First-principles data

BaCd2P2(10-11) slab [P-3m1, no. 164], 6.9 Å slab; PBE; valence band maximum below the vacuum level 3.6 eV
VCoNiSi3 [R3m, no. 160], neutral Co-on-Si antisite (next to 3 Co and 1 Ni), 24-site supercell; LAK; total spin magnetic moment of the cell 1.001 Bohr magnetons; largest single-site spin moment (m_max) 1.765 Bohr magnetons
ZrTiCl8 [P2, no. 3]; LDA (remark: doubtful); hole eff. mass (directional harmonic avg.) 1.372 m_0
W2MoGeSi5 [Cm], (010) surface, 9.1 Å film; r2SCAN+SOC; WF 4.3 eV